## gas-phase reaction Ru(chd)(CO)2 + Si(OH)2(OSiH3)2 → RuH(OSi(OH)(OSiH3)2)(chd)(CO)2, second reactant: a molecular model of a geminal silanol; surface modeled: silica; chd: 1,3-cyclohexadiene
transition-state theory with Eckart tunneling on ωB97M-V//ωB97X-D3(BJ) results
remark: not checked against measurements
decadic logarithm of the fraction of reactive collisions in the infinite-pressure limit at 100 °C: -15.6
decadic logarithm of the fraction of reactive collisions in the infinite-pressure limit at 200 °C: -14.0
decadic logarithm of the fraction of reactive collisions in the infinite-pressure limit at 300 °C: -13.0
decadic logarithm of the fraction of reactive collisions in the infinite-pressure limit at 400 °C: -12.2